Computed values

r2SCAN + one-dimensional multiphonon theory with HSE06 coupling predicts that substitutional nitrogen in Si-I (spin magnetic moments of 1 and 0 μB in charge states 0 and -1, respectively) (remark: from an extrapolated curve; other routes probably dominate; such values missed their lab check badly, and real capture can be far faster) has a hole capture cross section by direct multiphonon emission at 300 K for the defect in charge state -1 of 5.8e-17 cm².

PBEsol ΔSCF on r2SCAN+rVV10 geometries predicts that a Cl atom (in Cl4Mo; bonded to Mo, and to 3 W of the surface; one of 2 alike) of the adsorbed product of the step MoCl5 → MoCl4* + Cl* on bare W(110) (coverage 0.88 per nm²) (remark: its lab check passed, but had no case like this; the product may have lower forms) has a Cl 2p3/2 binding energy (referenced to the Fermi level, calibrated to one measured line) of 199.69 eV.

harmonic transition-state theory on rev-vdW-DF2 predicts that BBr3* dissociation to BBr2* + Br* at the (110) surface of molybdenum (remark: this method missed its lab check on barriers; the saddle is mainly another motion than the bond's breaking; a reactant or product has no intact minimum) has a log10 k_fwd (s⁻¹) at 200 °C of 11.8, a log10 k_fwd (s⁻¹) at 300 °C of 11.9, a log10 k_fwd (s⁻¹) at 400 °C of 12.0 and a common logarithm of the reaction probability per molecule striking the surface from the gas at 300 °C of 0.0.

transition-state theory on HSE06-D3(BJ)//r2SCAN+rVV10 predicts that bis(ethylcyclopentadienyl)ruthenium adsorbed on a full inhibitor layer of (dimethylamino)trimethylsilane (bound by SiMe3(NMe2) + H* → SiC3H9* + C2H7N; 3.0 per nm²) on m-ZrO2(-111) hydroxylated with 4.5 bridging OH nm⁻² (surface cell area 1.33 nm²) (remark: not checked against measurements; with estimated vibrations) has a 150 °C rate constant for desorption as the intact molecule, as log10(k/s⁻¹) of 11.8 and a 250 °C rate constant for desorption as the intact molecule, as log10(k/s⁻¹) of 13.0.

r²SCAN gives the 24 Zn atoms in amorphous InGaZnO4 (cooled at 3 K/ps) (defect-free, quenched sample 1) (remark: not checked against measurements; a learned potential made the glass) an initial-state ΔBE(Zn 1s), avg. of the 18 atoms bonded to 4 O vs. avg. of all Zn of 0.05 eV and an initial-state ΔBE(Zn 1s), avg. of the 6 atoms bonded to 5 O vs. avg. of all Zn of -0.16 eV.

PBEsol ΔSCF on r2SCAN+rVV10 geometries gives a surface N atom (bonded to H and 2 Si; 1.5 Å below the surface's top heavy atom) of amorphous Si2N2O with 1.7 NH2, 3.4 OH and 3.4 NH per nm² (remark: its lab check passed, but had no case like this; one small patch, and a learned potential made the glass; the surface is metastable, as it has a lower form) a N 1s CEBE (vs. vacuum, calibrated to one measured line) of 403.24 eV and a N 1s core-level shift with respect to the substrate line of 0.95 eV.

harmonic transition-state theory on rev-vdW-DF2 predicts that the reaction Ti(N(CH3)2)2(HCl)(NH)Cl* → Ti(N(CH3)2)2(NH)Cl* + HCl* on N/Ti-terminated TiN(100) (remark: this method missed its lab check on barriers; freeing the products takes more than this barrier; only an estimate, as no saddle converged; a reactant or product has no intact minimum) has a log10 k_fwd (s⁻¹) at 200 °C of 10.7, a log10 k_fwd (s⁻¹) at 300 °C of 11.1 and a log10 k_fwd (s⁻¹) at 400 °C of 11.3.

RPBE//rev-vdW-DF2 gives dissociation of adsorbed SiFI2 into SiI2* and F* on Si-terminated TaSi2(10-12) (remark: not checked against measurements) a reaction energy E_rxn, non-interacting separate adsorbates of 0.16 eV.

(RPA+rSE)@PBEsol//r2SCAN+rVV10 gives the reaction 1/2 Br2(g) → Br(surface) on initially bare Si0.5Ge0.5(100), with buckled dimers (p(2×2)), after adsorbing 9.8 Br per nm² (1.23 nm² supercell) (remark: r2SCAN+rVV10 missed its lab check on metals; a rebuilt layer, which a real surface needn't reach; one random arrangement of the alloy) a mean energy change of the reaction on going from zero to this coverage of -1.70 eV.

r2SCAN+rVV10 gives the reaction Ru(EtCp)2 → C14H17Ru* + H* (by C-H scission; Ru(EtCp)2 = bis(ethylcyclopentadienyl)ruthenium) at a full inhibitor layer of (dimethylamino)trimethylsilane (bound by SiMe3(NMe2) + H* → SiC3H9* + C2H7N; 2.5 per nm²) on Ru(0001) surface covered by disordered RuO2 with 3.8 OH/nm² (Ru native-oxide model) (surface cell area 1.57 nm²) (remark: not checked against measurements; a product has no bond to the surface, and might desorb; one patch of a glass that a learned potential made) a ΔE_rxn (separated reactants → adsorbed products) of 1.21 eV.

r2SCAN-D4//ωB97X-D3(BJ) predicts that the abstraction reaction RhCl3 + SiCl3 → RhCl2 + SiCl4 in the gas phase (remark: the same calculation in ωB97M-V missed its lab check on transition metals' reaction enthalpies; a ground state's spin is unsure) has a ΔHr(T = 298 K) of -220.8 kJ/mol.

ωB97M-V//ωB97X-D3(BJ) predicts that gaseous GeCl2(NMe3) (name: dichloro(trimethylamine)germanium) has an energy of the optimised cation relative to the vertically ionised molecule of -0.64 eV.

B2GP-PLYP-D3(BJ)//ωB97X-D3(BJ) predicts that the gas-phase dissociative ionization e⁻ + InEt2 → InEt⁺ + C2H5 + 2 e⁻ (remark: not checked against measurements) has a 0 K thermochemical threshold energy of 7.72 eV.

rev-vdW-DF2 predicts that Al(Me-amd)(C2H5) adsorption on the Al/Co-terminated (110) surface of CoAl (Me-amd: N,N'-dimethylacetamidinate) has a nearest surface Co distance from adsorbate Al of 2.34 Å, a nearest-neighbour distance from adsorbate Al to surface Al of 2.95 Å, a nearest surface Co distance from adsorbate N of 2.18 Å, a maximum Al–C bond distance in the adsorbate of 2.44 Å, a longest C-C bond length in the adsorbate of 1.53 Å and a maximum Al–N bond distance in the adsorbate of 2.03 Å.

PBEsol gives a single layer of SnS-type SnTe (at +4% strain along the armchair axis with the other axis held, in a form with the polar displacement turned along the zigzag axis, on the polar form's lattice) (remark: not checked against measurements) a total-energy difference E − E(polar) of 9.18 meV per 4-atom cell.

optB88-vdW//rev-vdW-DF2 gives the dissociation of adsorbed SiH2 into adsorbed SiH and H on Si/Ti-terminated C54 TiSi2(131) (a < b < c setting) (remark: not checked against measurements) a reaction energy E_rxn, non-interacting separate adsorbates of 0.03 eV.